formula & case & theory & remark & result \\
\hline
gaseous MoCp⁻ & septet, anion of: (cyclopentadienyl)molybdenum & r2SCAN-D4//ωB97X-D3(BJ) & - & electronic energy of the triplet relative to the septet 0.88 eV \\
gaseous Mo(iPrCp)⁻ & septet, anion of: (isopropylcyclopentadienyl)molybdenum & r2SCAN-D4//ωB97X-D3(BJ) & - & electronic energy of the triplet relative to the septet 0.78 eV; ΔE$_{elec}$ (quintet minus septet) 0.64 eV \\
gaseous Mo(Me-amd)⁻ & septet, anion of: (N,N'-dimethylacetamidinato)molybdenum & B2GP-PLYP-D3(BJ)//ωB97X-D3(BJ) & the triplet is spin-contaminated, so the true gap may differ much; a ground state's spin is unsure & electronic energy of the triplet relative to the septet 0.51 eV \\